## Si4O5N2/Si(001) stack, N atom (bonded to 3 Si at 1.70 to 1.74 Å; 2.4 Å from the defect's centre; 2.1 Å into the amorphous Si4O5N2 from the interface) at a Si dangling bond (backed by two N and one O) with added Cl (charge 0; 2.3 Å into the amorphous Si4O5N2 from the interface) in a stack
HSE06 ΔSCF results
remark: atoms' shifts narrowly missed their lab check; one small model of the interface
N 1s chemical shift from the average binding energy in the bulk-like region of the amorphous Si4O5N2 in the absence of the defect: -0.20 eV

## fluorinated (001) surface of monoclinic HfO2 with a bridging F coverage of 7.6 nm⁻², N atom (bonded to N) of intact adsorbed N2O, at a coverage of 0.95/nm²
HSE06 ΔSCF on r2SCAN+rVV10 geometries results
remark: not checked against measurements; one of several forms of this termination; the surface is metastable, as it has a lower form; less sure, as electrons probably drifted into a level that the hole pulls down
N 1s core-level shift with respect to N bound to another N in gaseous N2O: -0.21 eV

## clean Ge(100)-p(2×2) surface with asymmetric dimers, N atom (in C2H6N; bonded to 2 C, and to Ge of the surface) of the adsorbed product of the step Ta(NMe2)5 → Ta(NMe2)4* + NMe2*, at a coverage of 0.78/nm²
PBEsol ΔSCF on r2SCAN+rVV10 geometries results
remark: not checked against measurements; the product may have lower forms
shift of the N 1s binding energy relative to N bonded to 2 C and Ta in gaseous Ta(NMe2)5, mean over 5 alike atoms: -0.12 eV

## bare a-InGaZnO4 surface, N atom (in C8H24N4Ta; bonded to 2 C and Ta, and to Ga of the surface) of the adsorbed product of the step Ta(NMe2)5 → Ta(NMe2)4* + NMe2*, at a coverage of 0.86/nm²
r2SCAN ΔSCF on r2SCAN+rVV10 geometries results
remark: not checked against measurements; one small patch, and a learned potential made the glass; the product may have lower forms
shift of the N 1s binding energy relative to N bonded to 2 C and Ta in gaseous Ta(NMe2)5, mean over 5 alike atoms: 1.44 eV
initial-state component of the N 1s core-level shift (CLS) with respect to N bonded to 2 C and Ta in the free Ta(NMe2)5 molecule, averaged over the 5 such atoms: 2.42 eV
final-state effect in the N 1s core-level binding energy shift with respect to N coordinated to 2 C and Ta in gas-phase PDMAT, averaged over 5 such atoms: -0.98 eV

## wurtzite AlN, Ca-Hf pair (Ca_Al–Hf_Al), charge 0, atom: N with 2 Al at 1.85 Å, 1 Hf at 1.98 Å and 1 Ca at 2.23 Å, 2.0 Å from the defect
HSE06 ΔSCF on r2SCAN geometries results
remark: such values missed their lab check
binding-energy shift of the N 1s photoemission peak from its position in the defect-free material: -0.47 eV

## α-quartz SiO2(0001) with a geminal silanol density of 9.7 nm⁻², N atom (in C6H20AlN3; bonded to H, 2 C and Al; donating an H bond to O; N-C 1.48 to 1.49 Å, N-Al 1.98 Å) of reacted Al(NMe2)3 (turned into C6H20AlN3 (with H2 from the slab, on O)), at a coverage of 0.70/nm²
HSE06 ΔSCF on r2SCAN+rVV10 geometries results
remark: not checked against measurements; other products may be lower
N 1s binding energy shift relative to N bonded to 2 C and Al in gas-phase Al(NMe2)3: 3.77 eV

## beta-Si3N4 in P63/m, Hf on Si's site next to Si on N's site, charge +3, on the N site with 3 Si at 1.73 to 1.74 Å, atom: N with 4 Si at 1.85 to 1.87 Å, 4.5 Å from the defect
r2SCAN ΔSCF results
remark: such values missed their lab check
N 1s core-level shift relative to the same site in the perfect crystal: 2.90 eV
N 1s core-level shift with respect to the site-averaged pristine bulk value: 3.00 eV
N 1s initial-state CLS vs. the equivalent site in defect-free bulk: 3.14 eV
screening contribution to the N 1s binding-energy shift with respect to the corresponding site in the pristine crystal: -0.24 eV

## hexagonal BN, N-O pair (N_B–O_N), at the measured lattice, charge -1, atom: N with 2 N at 1.46 to 1.47 Å, part of the defect
PBEsol ΔSCF on r2SCAN geometries results
remark: such values missed their lab check
binding-energy shift of the N 1s photoemission peak from its position in the defect-free material: -1.86 eV

## hydroxylated α-Al2O3 (0001) facet with bridge-bonded OH at a surface concentration of 15.3/nm², N atom (in a molecule with no bond to the surface; bonded to 2 C and Si; accepting an H bond from O) of intact adsorbed SiMe3(NEt2), at a coverage of 0.73/nm²
PBEsol ΔSCF on r2SCAN+rVV10 geometries results
remark: not checked against measurements
core-level N 1s binding-energy shift (relative to N bonded to 2 C and Si in gaseous SiMe3(NEt2)): -0.58 eV

## pristine Cu(111), N atom (bonded to 2 C and Sn, and to Cu of the surface; one of 2 alike) of intact adsorbed Sn(NMe2)4, at a coverage of 0.67/nm²
PBEsol ΔSCF on r2SCAN+rVV10 geometries results
remark: not checked against measurements; partly dissociated, with a bond stretched by over 18%; at best metastable, as a reacted form is lower
Fermi-referenced nitrogen 1s binding energy plus the adsorbate-free surface's work function, minus the 1s binding energy of nitrogen bonded to 2 C and Sn in gaseous Sn(NMe2)4: -1.23 eV

## Si3N4 on the polar faces of Al0.25Ga0.75N, N atom (bonded to 1 N at 1.64 Å, 2 Si at 1.77 to 1.82 Å and 1 Ga at 2.06 Å; 2.7 Å from the defect's centre; 1.4 Å into the amorphous Si3N4 from the interface at the metal face (0001) of Al0.25Ga0.75N) at an N dangling bond (backed by two Si and one Ga) (charge +1; 1.3 Å into the amorphous Si3N4 from the interface at the metal face (0001) of Al0.25Ga0.75N) in a stack
r2SCAN ΔSCF on HSE06 geometries results
remark: atoms' shifts narrowly missed their lab check; one small model of the interface; includes a wider rearrangement of the stack; includes this model's interface dipole
ΔEB(N 1s) with respect to the mean EB inside the Al0.25Ga0.75N without the defect: 1.97 eV

## Al2O3/GaN(0001) interface, N atom (bonded to 3 Ga at 1.85 Å; 2.1 Å from the defect's centre; 3.5 Å into the GaN from the interface at the N face (000-1) of GaN) at a Ga vacancy (charge -2; spin moment 1 μB; 4.2 Å into the GaN from the interface at the N face (000-1) of GaN) in a stack
PBEsol ΔSCF on HSE06 geometries results
remark: atoms' shifts narrowly missed their lab check; one small model of the interface; the glass has partly ordered; the mean of any spin-split line
ΔEB(N 1s) with respect to the mean EB inside the GaN without the defect: -2.03 eV

## pristine rutile TiO2(110), N atom (in C6H14N; bonded to 2 C, and to Ti of the surface) of the adsorbed product of the step SiH3(NiPr2) → SiH3* + NiPr2*, at a coverage of 0.87/nm²
PBEsol ΔSCF on r2SCAN+rVV10 geometries results
remark: not checked against measurements; the product may have lower forms
N 1s core-electron binding energy shift (ΔCEBE) relative to N attached to 2 C and Si in an isolated SiH3(NiPr2) molecule: -0.44 eV

## pristine MgO(100), N atom (bonded to 2 C and Zr, and to Mg of the surface; N-C 1.46 Å, N-Zr 2.09 Å, N-surface Mg 2.45 Å) of intact adsorbed Zr(NMe2)4, at a coverage of 0.71/nm²
HSE06 ΔSCF on r2SCAN+rVV10 geometries results
remark: not checked against measurements
change in N 1s binding energy from that of N bonded to 2 C and Zr in tetrakis(dimethylamino)zirconium vapour: -0.14 eV

## polar-oriented GaN with Si3N4 overlayers, N atom (bonded to 4 Ga at 1.90 to 2.01 Å; 2.3 Å from the defect's centre; 6.0 Å into the GaN from the interface at the N face (000-1) of GaN) at interstitial H (charge -1; 4.6 Å into the GaN from the interface at the N face (000-1) of GaN) in a stack
PBEsol ΔSCF on HSE06 geometries results
remark: atoms' shifts narrowly missed their lab check; one small model of the interface
N 1s binding energy shift with respect to the same atom without the defect: -0.65 eV
initial-state term of ΔEB(N 1s) relative to the same atom in the defect-free model: -0.61 eV
final-state (screening) contribution to the N 1s binding energy shift relative to the same atom in the defect-free structure: -0.04 eV

## Si3N4 on Si(001), N atom (bonded to 1 H at 1.03 Å and 3 Si at 1.79 to 2.00 Å; bonded to the added H; 0.2 Å into the amorphous Si3N4 from the interface) at interstitial H (charge +1; 0.4 Å into the Si from the interface) in a stack
PBEsol ΔSCF on HSE06 geometries results
remark: atoms' shifts narrowly missed their lab check; one small model of the interface
N 1s binding energy shift with respect to the same atom without the defect: 2.07 eV
initial-state term of ΔEB(N 1s) relative to the same atom in the defect-free model: 2.02 eV
final-state (screening) contribution to the N 1s binding energy shift relative to the same atom in the defect-free structure: 0.05 eV

## pristine Co(0001), N atom (bonded to 3 Co of the surface) of adsorbed atomic N, at a coverage of 1.19/nm²
r2SCAN ΔSCF on r2SCAN+rVV10 geometries results
remark: not checked against measurements
XPS chemical shift of N 1s vs. N bonded to 3 H in NH3(g) (adsorbate-free surface work function added): -4.30 eV
initial-state N 1s binding energy shift (vs. N bound to 3 H in gaseous NH3, work function of the adsorbate-free surface added): 1.86 eV
final-state (FS) term of the N 1s CLS (ref. N bound to 3 H in NH3 gas, adsorbate-free surface WF added): -6.16 eV

## SiO2 over Si3N4, N atom (bonded to 2 Si at 1.61 Å with an angle of 122°; 3.3 Å from the defect's centre; 6.4 Å into the amorphous Si3N4 from the other interface) at interstitial Si (charge -2; 5.8 Å into the amorphous Si3N4 from the interface) in a stack
PBEsol ΔSCF on HSE06 geometries results
remark: atoms' shifts narrowly missed their lab check; one small model of the interface; includes a wider rearrangement of the stack; a bond of the stack has broken
N 1s chemical shift from the average binding energy in the bulk-like region of the amorphous Si3N4 in the absence of the defect: -3.13 eV
initial-state (IS) core-level shift ΔEIS of N 1s, with the mean binding energy inside the defect-free amorphous Si3N4 taken as zero: -3.08 eV
N 1s binding energy shift arising from final-state effects, relative to the average line inside the amorphous Si3N4 in the absence of the defect: -0.05 eV

## zinc-blende ZnSe in F-43m, In on Zn's site next to N on Se's site, charge 0, atom: N with 3 Zn at 1.99 Å and 1 In at 2.12 Å, part of the defect
r2SCAN ΔSCF results
remark: such values missed their lab check
N 1s core-level shift with respect to N_Se in the -1 charge state: 0.66 eV
initial-state contribution to the N 1s core-level shift relative to substitutional N on the Se site in charge state -1: 0.76 eV
final-state contribution to the N 1s core-level shift relative to N on the Se site in charge state -1: -0.10 eV

## monoclinic HfO2(010) slab contacted on both sides by TiN(001), with a surplus of 7.5 O atoms nm⁻², N atom (bonded to 5 Ti at 2.01 to 2.20 Å; 2.9 Å from the defect's centre; 2.5 Å into the electrode from the electrode's outer plane) at interstitial O (2.4 Å into the electrode from the electrode's outer plane) in a stack
r2SCAN ΔSCF results
remark: atoms' shifts narrowly missed their lab check; one small model of the interface; includes a wider rearrangement of the stack
N 1s binding energy shift with respect to the same atom without the defect: -0.19 eV

## clean NiSi(010) (Pnma setting, b the shortest axis), N atom (bonded to 2 C and Ta, and to Si of the surface) of intact adsorbed Ta(NMe2)5, at a coverage of 0.44/nm²
RPBE ΔSCF on r2SCAN+rVV10 geometries results
remark: not checked against measurements; the thin slab distorts; the surface is metastable, as it has a lower form; at best metastable, as a reacted form is lower
core-level N 1s binding-energy shift (relative to N bonded to 2 C and Ta in gaseous Ta(NMe2)5, a mean over 5 such atoms, after adding the adsorbate-free surface's work function): 1.65 eV

## hydroxyl-covered monoclinic ZrO2(-111) with a bridging OH density of 4.5 × 10¹⁴ cm⁻², N atom (bonded to 2 C and Hf, and to Zr of the surface; one of 2 alike) of intact adsorbed HfCp(NMe2)3, at a coverage of 0.75/nm²
PBEsol ΔSCF on r2SCAN+rVV10 geometries results
remark: not checked against measurements; partly dissociated, with a bond stretched by over 18%; at best metastable, as a reacted form is lower; a bond of the surface opens
core-level N 1s binding-energy shift relative to N bonded to 2 C and Hf in gaseous HfCp(NMe2)3, a mean over 3 such atoms: -0.39 eV

## bare Au(111), N atom (in C2H6N; bonded to 2 C, and to 2 Au of the surface) of the adsorbed product of the step SiMe3(NMe2) → SiMe3* + NMe2*, coverage 0.86 per nm²
r2SCAN ΔSCF on r2SCAN+rVV10 geometries results
remark: not checked against measurements; the real surface's full reconstruction is left out; the product may have lower forms
core-level N 1s binding-energy shift (relative to N bonded to 2 C and Si in gaseous SiMe3(NMe2), after adding the adsorbate-free surface's work function): -1.19 eV
N 1s BE shift (initial-state only, adsorbate-free surface WF added, vs. N bound to 2 C and Si in TMSDMA gas): 2.51 eV
final-state contribution to the N 1s core-level shift relative to N bonded to 2 C and Si in gas-phase SiMe3(NMe2) (work function of the adsorbate-free surface added): -3.70 eV

## wurtzite GaN, Al-Al pair (Al_Ga–Al_Ga), charge 0, atom: N with 2 Al at 1.90 to 1.91 Å and 2 Ga at 1.96 Å, 1.9 Å from the defect
PBEsol ΔSCF on r2SCAN geometries results
remark: such values missed their lab check
binding-energy shift of the N 1s photoemission peak from its position in the defect-free material: -0.17 eV

## Cl/Si0.5Ge0.5(100)-(2×1) with two Cl per dimer, one on each atom, N atom (in C8H24HfN4; bonded to 2 C and Hf; one of 3 alike) of reacted Hf(NMe2)4 (turned into C8H24ClHfN4 (with Cl from the slab, on Si)), at a coverage of 0.82/nm²
PBEsol ΔSCF on r2SCAN+rVV10 geometries results
remark: not checked against measurements; one random arrangement of the alloy; other products may be lower
N 1s XPS chemical shift vs. N bonded to 2 C and one Hf in gaseous tetrakis(dimethylamido)hafnium: -0.20 eV

## hydroxylated w-ZnO(0001) with a bridging OH coverage of 5.6 nm⁻², N atom (in H3N2; bonded to H and N, and to 2 Zn of the surface) of the adsorbed product of the step OH* + N2H4 → NHNH2* + H2O, at a coverage of 0.92/nm²
HSE06 ΔSCF on r2SCAN+rVV10 geometries results
remark: not checked against measurements; the slab has an unscreened polarization field; the product may have lower forms
chemical shift ΔEb of the nitrogen 1s binding energy relative to nitrogen bonded to 2 hydrogen atoms and to nitrogen in N2H4 vapour: -3.87 eV

## amorphous Ta2O5 with 4.7 OH groups/nm², N atom (bonded to 2 H and C, and to Ta of the surface) of intact adsorbed aniline, at a coverage of 0.79/nm²
HSE06 ΔSCF on r2SCAN+rVV10 geometries results
remark: not checked against measurements; one small patch, and a learned potential made the glass; the surface is metastable, as it has a lower form
N 1s binding energy shift relative to N bonded to 2 H and C in gas-phase aniline: -0.35 eV

## C in Fd-3m, Ge-N pair (Ge_C–N_C), charge +1, atom: N with 3 C at 1.52 Å and 1 Ge at 1.79 Å, part of the defect
r2SCAN ΔSCF results
remark: such values missed their lab check; one k-point can split like atoms by about 0.3 eV
N 1s core-level shift with respect to N_C in the +1 charge state: -0.91 eV
initial-state contribution to the N 1s core-level shift relative to substitutional N on the C site in charge state +1: -1.11 eV
final-state contribution to the N 1s core-level shift relative to N on the C site in charge state +1: 0.20 eV

## SiO2 on the polar faces of GaN, N atom (bonded to 1 Si at 1.85 Å and 3 Ga at 1.94 to 2.00 Å; bonded to the added Si; 1.4 Å into the GaN from the interface at the Ga face (0001) of GaN) at a Ga dangling bond (backed by three N) with Si in place of the Ga (charge 0; 0.6 Å into the GaN from the interface at the Ga face (0001) of GaN) in a stack
r2SCAN ΔSCF on HSE06 geometries results
remark: atoms' shifts narrowly missed their lab check; one small model of the interface
N 1s binding energy shift with respect to the same atom without the defect: 0.13 eV

## bare Rh(111), N atom (bonded to 2 C and Ta; one of 2 alike) of intact adsorbed Ta(NMe2)5, coverage 1.01 per nm²
r2SCAN ΔSCF on r2SCAN+rVV10 geometries results
remark: not checked against measurements; at best metastable, as a reacted form is lower; the hole is probably overscreened in this small cell; a charge-transfer final state, so the main line may lie higher
core-level N 1s binding-energy shift (relative to N bonded to 2 C and Ta in gaseous Ta(NMe2)5, a mean over 5 such atoms, after adding the adsorbate-free surface's work function): 0.08 eV
final-state (screening) part of the N 1s shift (relative to N bonded to 2 C and Ta in gaseous Ta(NMe2)5, a mean over 5 such atoms, after adding the adsorbate-free surface's work function): -1.74 eV

## Al2O3/Al0.25Ga0.75N(0001) interface, N atom (bonded to 1 Al at 1.89 Å and 3 Ga at 1.95 to 1.97 Å; 3.9 Å from the defect's centre; 6.1 Å into the Al0.25Ga0.75N from the interface at the N face (000-1) of Al0.25Ga0.75N) at interstitial H (charge -1; 4.8 Å into the Al0.25Ga0.75N from the interface at the N face (000-1) of Al0.25Ga0.75N) in a stack
PBEsol ΔSCF on HSE06 geometries results
remark: atoms' shifts narrowly missed their lab check; one small model of the interface; the glass has partly ordered
ΔEB(N 1s) with respect to the mean EB inside the Al0.25Ga0.75N without the defect: -0.27 eV
initial-state (IS) core-level shift ΔEIS of N 1s, with the mean binding energy inside the defect-free Al0.25Ga0.75N taken as zero: -0.27 eV
contribution of final-state effects to the nitrogen 1s XPS peak shift from the mean position inside the Al0.25Ga0.75N without the defect: 0.00 eV

## pristine Ru(0001), N atom (bonded to O and Co, and to 2 Ru of the surface) of intact adsorbed Co(CO)3(NO), at a coverage of 0.99/nm²
PBEsol ΔSCF on r2SCAN+rVV10 geometries results
remark: not checked against measurements; partly dissociated, with a bond stretched by over 18%
N 1s BE shift (adsorbate-free surface WF added, ref. N bound to O and Co in Co(CO)3(NO) gas): -4.21 eV